First-principles data

With DFT (r2SCAN), we obtain for Bi3SbS3 (P21/m) a d_min(Sb–first shell) of 2.954 Å and a d_max from Sb to its first coordination shell of 3.365 Å.

With rev-vdW-DF2, we obtain for GeSb2SeTe3 (Pm) a d_min(Sb–first shell) of 2.990 Å and a d_max from Sb to its first coordination shell of 3.182 Å.

With DFT (r2SCAN), we obtain for BiZnMgSbN4 (Pc) a d_min(Sb–first shell) of 1.985 Å and a d_max from Sb to its first coordination shell of 2.028 Å.